DFT results

KNa2BP2 (space group P42/mnm) was studied in r²SCAN, where its high-frequency dielectric constant ε∞ (r2SCAN) equals 4.44.
Within r²SCAN, LaTeCl (space group P4/nmm) is found to have a high-frequency dielectric constant ε∞ (r2SCAN) of 7.50.
Within r²SCAN, CsNaBe2Cl6 (space group P1) is found to have a high-frequency dielectric constant ε∞ (r2SCAN) of 2.53.
Within r²SCAN, GePBr7 (space group R3m) is found to have a high-frequency dielectric constant ε∞ (r2SCAN) of 2.88.
Within r²SCAN, silver thiophosphate (Ag3PS4) (space group Pmn21) is found to have a high-frequency dielectric constant ε∞ (r2SCAN) of 6.44.
Within r²SCAN, lanthanum stannate pyrochlore is found to have a high-frequency dielectric constant ε∞ (r2SCAN) of 4.19.
Pb2(BO3)I (space group P321) was studied in r²SCAN, where its high-frequency dielectric constant ε∞ (r2SCAN) equals 4.41.
potassium calcium carbonate fluoride (KCa(CO3)F) (space group P-6m2) was studied in r²SCAN, where its high-frequency dielectric constant ε∞ (r2SCAN) equals 2.33.